Simulation summary

With PBEsol on HSE06 geometries, we obtain for Ti substituting for Al paired with Si substituting for Al (Ti_{Al}–Si_{Al}) in 2H-aluminium nitride (charge -1, spin 3/2, about C1 symmetry, nucleus: Al with 4 N at 1.89 to 1.96 Å, 2.87 Å from the atom with the most spin) a ²⁷Al quadrupolar coupling constant of -4.62 MHz and a ∫(ρ↑ − ρ↓) dV over the atom's Voronoi cell of 0.154 electrons.